Simulation summary

Q: What does WC give for a neutral P vacancy (5-fold site) in WP2 (Cmc21) (36-atom cell, P-rich) (remark: doubtful: it includes the strain energy of another functional's geometry)?
A: The formation energy is 3.6 eV.

Q: What does PBE+D3 give for a neutral arsenic-on-boron antisite in c-boron arsenide (54-atom cell, B-rich) (remark: doubtful: it includes the strain energy of another functional's geometry)?
A: The formation energy is 3.9 eV.

Q: What does SevenNet-0+D3(BJ) (machine-learned potential) give for a neutral oxygen-site vacancy in ferroelectric lithium tantalate (R3c, no. 161) (40-atom cell, from the pure elements)?
A: The formation energy is 6.2 eV.

Q: What does r2SCAN give for a neutral aluminum-site vacancy (next to 8 Al, 3 Nb and 1 Ti) in TiNbAl6 (C2/m, no. 12) (24-atom cell, from the pure elements)?
A: The formation energy is 3.0 eV.

Task: estimate the PBE result for a neutral tungsten-site vacancy in WMo (Cmmm, no. 65) (32-atom cell, Mo-rich).
Answer: formation energy 3.1 eV

Task: estimate the r2SCAN result for a neutral boron interstitial defect in zirconium disilicide (Cmcm, no. 63) (30-atom cell, Si-rich).
Answer: formation energy 2.6 eV

Q: What does PET-OMat-S (machine-learned potential) give for a neutral Zn interstitial in SrZn2P2 (P-3m1) (30-atom cell, from the pure elements)?
A: The formation energy is 2.1 eV.

Q: What does PBE give for a neutral oxygen-site vacancy in Ba2BiSbO4Cl2 (Amm2, no. 38) (30-atom cell, from the pure elements)?
A: The formation energy is 3.7 eV.